Calculated properties

r2SCAN run on L12 AuCu3, Cu-site Si, 1 in 24 finished: unit cell dimension a = 3.738 Å, average bond length at the dopant site (12 nearest neighbors) = 2.639 Å, ΔV/V (per-atom volumes) = 0.127 %
r2SCAN run on Sc3Ir2Cu (Cmmm) finished: unit cell dimension a = 4.595 Å, lattice constant b = 13.81 Å, cell length c = 3.158 Å
r2SCAN run on NbB2 (P-3m1), Nb-site Pb, 1 in 18 finished: unit cell dimension a = 3.099 Å, cell length c = 3.412 Å, average bond length at the dopant site (12 nearest neighbors) = 2.557 Å, ΔV/V (per-atom volumes) = 2.433 %
PBEsol run on Sc5Ga2Te (Fmmm) finished: unit cell dimension a = 10.36 Å, lattice constant b = 10.37 Å, cell length c = 12.34 Å